Computed values

Zn$_2$Sr$_3$P$_4$ (#12), CB electrons; r2SCAN + SOC (remark: The undoped crystal's own electrons and holes change the coefficient by 10 μV/K or more up to 10²⁰ per cm³ at 300 K, up to 10²⁰ at 600 K and up to 10²⁰ at 900 K, and the second set's often at heavier doping and lower temperature too. Those values hang on the overlap, and on giving electrons and holes the same relaxation time. r2SCAN can close a real gap. HSE06 gives these bands a gap of 0.26 eV); highest power factor over relaxation time (300 K) 3.8 ×10¹⁰ W/(m K² s); highest power factor over relaxation time (600 K) 8.1 ×10¹⁰ W/(m K² s); highest power factor over relaxation time (900 K) 12 ×10¹⁰ W/(m K² s)
wurtzite-derived WZn$_3$N$_4$, holes in the valence band; HSE06 + SOC; highest power factor over relaxation time (300 K) 7.8 ×10¹⁰ W/(m K² s); highest power factor over relaxation time (600 K) 18 ×10¹⁰ W/(m K² s); highest power factor over relaxation time (900 K) 27 ×10¹⁰ W/(m K² s)
BaSbSe$_2$F (#2), CB electrons; r2SCAN + SOC; highest power factor over relaxation time (with a coefficient of at least 100 microvolt per K, 300 K) 5.9 ×10¹⁰ W/(m K² s); highest power factor over relaxation time (with a coefficient of at least 100 microvolt per K, 600 K) 24 ×10¹⁰ W/(m K² s)
BeSiSb2 (I-42d), holes; HSE06 + SOC; highest power factor over relaxation time (with a coefficient of at least 100 microvolt per K, 600 K) 16 ×10¹⁰ W/(m K² s); highest power factor over relaxation time (with a coefficient of at least 100 microvolt per K, 900 K) 36 ×10¹⁰ W/(m K² s)
GaScS$_3$ (#62), CB electrons; HSE06 + SOC; highest power factor over relaxation time (300 K) 14 ×10¹⁰ W/(m K² s); highest power factor over relaxation time (600 K) 34 ×10¹⁰ W/(m K² s); highest power factor over relaxation time (900 K) 46 ×10¹⁰ W/(m K² s)
Au$_2$B$_2$SeS$_3$ (#5), holes in the valence band; HSE06 + SOC; highest power factor over relaxation time (300 K) 9.9 ×10¹⁰ W/(m K² s); highest power factor over relaxation time (600 K) 27 ×10¹⁰ W/(m K² s); highest power factor over relaxation time (900 K) 41 ×10¹⁰ W/(m K² s)
lanthanum orthoantimonate (#14), CB electrons; r2SCAN + SOC; highest power factor over relaxation time (300 K) 3.0 ×10¹⁰ W/(m K² s); highest power factor over relaxation time (600 K) 8.0 ×10¹⁰ W/(m K² s); highest power factor over relaxation time (900 K) 13 ×10¹⁰ W/(m K² s)
Na2H4Te2O7 (P-1), electrons; HSE06 + SOC; highest power factor over relaxation time (300 K) 12 ×10¹⁰ W/(m K² s); highest power factor over relaxation time (600 K) 19 ×10¹⁰ W/(m K² s); highest power factor over relaxation time (900 K) 22 ×10¹⁰ W/(m K² s)
indium antimonide-I, holes in the valence band; r2SCAN + SOC (remark: The undoped crystal's own electrons and holes change the coefficient by 10 μV/K or more up to 10¹⁹ per cm³ at 300 K, up to 10¹⁹ at 600 K and up to 10¹⁹ at 900 K, and the second set's often at heavier doping and lower temperature too. Those values, of which some even have their sign reversed, hang on the gap, and on giving electrons and holes the same relaxation time. r2SCAN can close a real gap. HSE06 gives these bands a gap of 0.12 eV); highest power factor over relaxation time (with a coefficient of at least 100 microvolt per K, 300 K) 3.8 ×10¹⁰ W/(m K² s); highest power factor over relaxation time (with a coefficient of at least 100 microvolt per K, 600 K) 13 ×10¹⁰ W/(m K² s); highest power factor over relaxation time (with a coefficient of at least 100 microvolt per K, 900 K) 30 ×10¹⁰ W/(m K² s)
SnCuSbSe$_3$ (#11), holes in the valence band; r2SCAN + SOC (remark: The undoped crystal's own electrons and holes change the coefficient by 10 μV/K or more up to 10¹⁹ per cm³ at 600 K and up to 10²⁰ at 900 K, and the second set's often at heavier doping and lower temperature too. Those values, of which some even have their sign reversed, hang on the gap, and on giving electrons and holes the same relaxation time. r2SCAN usually makes a gap too narrow. HSE06 gives these bands a gap of 0.66 eV); highest power factor over relaxation time (300 K) 15 ×10¹⁰ W/(m K² s); highest power factor over relaxation time (600 K) 30 ×10¹⁰ W/(m K² s); highest power factor over relaxation time (900 K) 44 ×10¹⁰ W/(m K² s)
SrP (#189), holes in the valence band; r2SCAN + SOC (remark: The undoped crystal's own electrons and holes change the coefficient by 10 μV/K or more up to 10¹⁹ per cm³ at 900 K, and the second set's often at heavier doping and lower temperature too. Those values hang on the gap, and on giving electrons and holes the same relaxation time. r2SCAN usually makes a gap too narrow. HSE06 gives these bands a gap of 1.12 eV); highest power factor over relaxation time (300 K) 6.4 ×10¹⁰ W/(m K² s); highest power factor over relaxation time (600 K) 17 ×10¹⁰ W/(m K² s); highest power factor over relaxation time (900 K) 25 ×10¹⁰ W/(m K² s)
ZrTlF$_5$ (#14), CB electrons; HSE06 + SOC; highest power factor over relaxation time (300 K) 10 ×10¹⁰ W/(m K² s); highest power factor over relaxation time (600 K) 27 ×10¹⁰ W/(m K² s); highest power factor over relaxation time (900 K) 39 ×10¹⁰ W/(m K² s)